Simulation summary

Formula, System, Method, Remark, Mean Y nearest-neighbour bond length [Å], Shortest Y nearest-neighbor distance [Å], Maximum nearest-neighbor (NN) distance d_max of Y [Å], off-site displacement of the yttrium atom [Å], Average nearest-neighbor distance of the replaced atom in the undoped crystal [Å]
C2/m β-Ga2O3 with 1.67% Y substitution on the Ga sublattice (6.3×10²⁰ dopants/cm³), "periodic dopant array (neutral), site among 6 O, lattice not relaxed for doping (undoped r2SCAN), Cs point group at the site", DFT-r2SCAN, not checked against measurements, 2.216, 2.139, 2.299, 0.17, 1.998